Simulation summary

HfZrO4 (Pc), Ti substituting for Hf neighboring H at an interstitial site, an ordered alloy, in its lowest form at each charge / HSE06 (remark: not checked against measurements) / relaxation volume of the defect with charge 0 -0.3 Å^3